DFT results

HSE predicts that DB_In (back bonds to 2 P + 1 O) near the Al<sub>2</sub>O<sub>3</sub>/InP interface on the In-terminated (001) face of InP (0.4 Å into the InP from interface 2, the lower cation-terminated (001) face of InP against Al2O3, total charge +1, reaction: In-H → bare In + H in a nearby bond) (remark: one path at one site in one model; the bonds that change differ from those named; not checked against measurements) has a transition-state total energy relative to the neutral passivated site plus a hole at the InP valence-band edge of 0.37 eV.